Computed values

[DFT-r2SCAN] Ta₂V₃C₄ (C2/m, no. 12), single silicon impurity atom: solution energy of Si on the C site = 2.39 eV, heat of solution of silicon on the carbon sublattice at the solubility limit = 3.29 eV, change in supercell volume on replacing one carbon atom with silicon = 10.0 Å3
[DFT-r2SCAN] rock-salt NbC (Fm3̄m, no. 225), single silicon impurity atom: solution energy of Si on the C site = 3.32 eV, heat of solution of silicon on the carbon sublattice at the solubility limit = 3.92 eV, change in supercell volume on replacing one carbon atom with silicon = 11.0 Å3